DFT results

According to r2SCAN-D4/SMD//B3LYP-D4, H2O2/NH3 oxidation of the Si-Si bond in SiH(OSiH3)(SiH3)-SiH3, a cluster model of the native oxide on silicon, in water (3 further explicit waters, etchant at 1 mol/L, its parts already together, multistep oxidation) (remark: this method missed its lab check; the change with temperature is unreliable) has a log10 k (Eyring, per bond, k in s⁻¹, 80 °C, 1 M preassociated etchant) of 6.7.
At the DFT (r2SCAN) level, a pair made of the H interstitial and a Na-on-Mg substitution in MgO (charge 0, atom: O with 1 H at 0.97 Å, 5 Mg at 2.09 to 2.29 Å and 1 Na at 2.35 Å, 1.0 Å from the defect) shows an O Bader charge q (ground state) of -1.48 e and a Bader charge difference Δq of O (defective minus pristine crystal) of 0.19 e.
According to PBEsol ΔSCF on r2SCAN+rVV10 geometries, a C atom (in C4H12N2Ti; bonded to 3 H and N; one of 4 alike) of the adsorbed product of the step Ti(NMe2)3* → Ti(NMe2)2* + NMe2* (earlier: Ti(NMe2)4 dissociates at its bond to NMe2) on clean (110) surface of tungsten (coverage 0.88 per nm²) (remark: its lab check passed, but had no case like this; the product may have lower forms) has a C 1s BE (vs. E_F, one-point calibration to experiment) of 285.43 eV.
At the r2SCAN+rVV10 level, a C atom (bonded to 3 H and N; one of 4 alike) of intact adsorbed SiMe2(NMe2)2 on low-cristobalite SiO2(101) with surface fluorine at an areal density of 4.9 nm⁻² (coverage 0.61 per nm²) shows a bond distance R(C–H) of 1.09 Å, a bond distance R(C–N) of 1.49 Å and a z − z(top heavy atom of the adsorbate-free surface) of 1.1 Å.
At the PBEsol on rescaled r2SCAN geometries level, an additional Ar atom in a-WSi2 (in one cell, at the highest saddle of the easiest endless path, with nearby atoms W 2.59, Si 2.61, Si 2.62, Si 2.65, Si 2.70, W 3.21, W 3.32 Å away, without zero-point energy) (remark: not checked against measurements; for H in metallic glasses such barriers are mostly above the measured ones; a learned potential made the glass) shows a Q_perm per atom, from Ar gas of 8.44 eV.
At the LAK on r2SCAN geometries level, an O atom (bonded to 4 Zn; 2.94 Å from the defect) at interstitial H (charge -1; as H on metal; nearest metals Zn at 1.7 Å, Zn at 1.7 Å, Ga at 2.9 Å, Zn at 3.1 Å and Ga at 3.4 Å) in amorphous mixed oxide of indium, gallium and zinc in the atomic proportions 1:3:6 (remark: such values missed their lab check; a learned potential made the glass; usually not the lowest form at this charge) shows a ¹⁷O NMR quadrupolar coupling parameter C_Q of -2.08 MHz.
According to DFT (r2SCAN), an O atom (bonded to 1 In and 3 Zn; 3.66 Å from the defect) at an O vacancy (charge 0; the missing O was bonded to 1 In and 3 Zn; nearest metals In at 1.9 Å, Zn at 2.0 Å, Zn at 2.3 Å, Zn at 2.4 Å and In at 2.9 Å) in amorphous In-Zn-O with In:Zn = 1:1 (remark: such values missed their lab check; a learned potential made the glass; it may ionize in a larger cell) has a ¹⁷O NMR quadrupolar coupling parameter C_Q of 1.70 MHz and an asymmetry η_Q of the quadrupole coupling tensor of 0.38.
According to PBEsol on HSE06 geometries, a pair made of an O-on-N antisite and a B-on-Si substitution in sinoite (N2OSi2) (charge -1, spin 1/2, about C1 symmetry, nucleus: Si with 1 O at 1.61 Å and 3 N at 1.73 to 1.74 Å, 2.74 Å from the atom with the most spin) (remark: this charge is never the stable one; the isotropic part lacks core polarization) has an isotropic ²⁹Si hyperfine parameter A_iso of -22.6 MHz and an axial component b of the ²⁹Si hyperfine tensor (A∥ = a + 2b) of -0.91 MHz.